potassium silver fluoride KAgF₂ in I4₁/amd, metal: K, role: cathode | r²SCAN | average discharge voltage to a 1.5 V cutoff vs. K metal 3.53 V | gravimetric K capacity (1.5 V lower cut-off) 145 mAh/g | volume change on K uptake down to 1.5 V 38 %